[PBEsol on HSE06 geometries] SiO₂/4H-SiC (polar faces), C dangling bond (backed by three Si, a C adatom over a second-layer C) with N in place of the C (charge 0; 0.3 Å into the amorphous SiO2 from the interface at the Si face (0001) of 4H-SiC; nearest its centre are N at 0.0 Å, Si at 1.8 Å and Si at 1.8 Å) in a stack (remark: atoms' shifts narrowly missed their lab check; one small model of the interface; atoms move off their sites): initial-state Si 2p binding energy shift due to the defect, for a single atom 3.8 Å from the defect centre = -0.21 eV
[PBEsol on HSE06 geometries] SiO₂/Si(110), interstitial O (charge 0; 7.9 Å into the Si from the interface; nearest its centre are O at 0.0 Å, Si at 1.6 Å and Si at 1.6 Å) in a stack (remark: atoms' shifts narrowly missed their lab check; one small model of the interface): mean initial-state Si 2p core-electron binding energy shift (ΔCEBE) induced by the defect on 4 atoms lying 4.0 Å from its centre = 0.05 eV